| formula | space group | case | functional | result |
|---|---|---|---|---|
| Ti₇Ta₂Sn₂C₆As₂ | P2/m | - | PBEsol | total magnetic moment per atom 0.00 Bohr magnetons per atom |
| Ba2ScZrO5F | P4mm | - | HSE06 | ΔHf -3.49 eV atom⁻¹ |
| FeAu | P4/nmm | - | r2SCAN | total magnetic moment per atom 1.50 Bohr magnetons per atom |
| La11Se8S8 | C2 | - | r2SCAN | decomposition energy (negative if stable) 28 meV/atom; density of states at the Fermi level 0.33 per eV per atom |
| Co₂₀TaSe₄₂ | P-3 | - | r2SCAN+rVV10 | cell volume per atom 17.9 Å³/atom |
| Zn₈Be₈Ge₁₆PN₃₁ (011) surface | P1 | - | r2SCAN | γ_surf 1.91 J/m2 |
| zinc-blende BeSe | F-43m | As on Se's site | the study of a defect (r2SCAN+rVV10, against HSE06's band edges, with one trapped carrier's self-interaction removed) | defect formation enthalpy at mid-gap EF under the growth conditions most favourable to the defect 0.48 eV |
| GaTiTeSe2Cl | P-3m1 | - | r2SCAN+D4 | calculated density 4.67 g/cm³; density of states at the Fermi level 0.15 per eV per atom |
| MgFe₂Ir₂ | P4/nmm | - | r2SCAN | ΔHf -0.21 eV atom⁻¹ |
| cupric chromate | Cmcm | - | r2SCAN+U+rVV10 | total magnetic moment per atom 0.00 Bohr magnetons per atom |
| NaYMgWO₆ | P2₁ | - | r2SCAN+U | cell volume per atom 11.4 Å³/atom |
| Hf₃Ti₃C₂N₃ | P1 | - | r2SCAN | G 154 GPa; Young modulus 376 GPa |
| Mg₂Ir | I4/mmm | Heᵢ | r2SCAN | He–host binding energy for a single guest atom -2.40 eV; volume change on inserting one He atom 18.1 Å³; change in total magnetization of the cell upon insertion of one He atom 0.00 μ_B |
| KBaLaSiO₅ | Ima2 | - | r2SCAN | calculated band gap 4.20 eV |
| Zn2Ga2O5 | Cmcm | (021) surface | r2SCAN | IP 5.92 eV |
| BaHfSeS₂ | Pnma | - | HSE06 | calculated band gap 1.64 eV |